PBEsol+DMFT at 600 K with a fixed double counting, paramagnetic predicts that Cu2Ni3SnS6 (space group P1) (double counting: fixed, kelvin: 600) has a paramagnet's largest lasting local moment along one axis by DMFT of 0.4 μB and a largest instantaneous local moment along one axis by DMFT of 1.12 μB.
PBEsol+DMFT at 600 K with a fixed double counting, paramagnetic predicts that La2CoRuO6 (space group P21/c) (double counting: fixed, kelvin: 600) has a paramagnet's largest lasting local moment along one axis by DMFT of 2.7 μB and a largest instantaneous local moment along one axis by DMFT of 2.79 μB.
PBEsol+DMFT at 1200 K, paramagnetic gives Cs2NaVCl6 (space group Fm-3m) (double counting: following, kelvin: 1200) a paramagnet's largest lasting local moment along one axis by DMFT of 2.0 μB and a largest instantaneous local moment along one axis by DMFT of 2.23 μB.
PBEsol+DMFT at 600 K with a fixed double counting, paramagnetic gives BaCoWO6 (space group P312, No. 149) (double counting: fixed, kelvin: 600) a paramagnet's largest lasting local moment along one axis by DMFT of 1.0 μB and a largest instantaneous local moment along one axis by DMFT of 1.55 μB.
PBEsol+DMFT at 600 K, paramagnetic predicts that Ba3SrCuO5 (space group Cmcm) (double counting: following, kelvin: 600) has a paramagnet's largest lasting local moment along one axis by DMFT of 0.8 μB and a largest instantaneous local moment along one axis by DMFT of 0.92 μB.
PBEsol+DMFT at 600 K, paramagnetic predicts that Li4Ni3F12 (space group R-3) (double counting: following, kelvin: 600) has a paramagnet's largest lasting local moment along one axis by DMFT of 3.6 μB and a largest instantaneous local moment along one axis by DMFT of 3.67 μB.
PBEsol+DMFT at 600 K, paramagnetic predicts that cubic tricobalt tetroxide (double counting: following, kelvin: 600) has a paramagnet's largest lasting local moment along one axis by DMFT of 4.8 μB and a largest instantaneous local moment along one axis by DMFT of 4.82 μB.
PBEsol+DMFT at 600 K, paramagnetic predicts that K3Ti2V2F13 (space group I4/mmm, No. 139) (double counting: following, kelvin: 600) has a paramagnet's largest lasting local moment along one axis by DMFT of 3.0 μB and a largest instantaneous local moment along one axis by DMFT of 3.00 μB.